Calculations on Ta$_{3}$GeN (space group Cmcm) with WC yield a DOS within ~0.2 eV of E$_{F}$ of 0.440 states/eV per atom.

Calculations on PtNb$_{2}$Se$_{6}$ (space group C2/m) with MS1 yield a DOS within ~0.2 eV of E$_{F}$ of 0.507 states/eV per atom.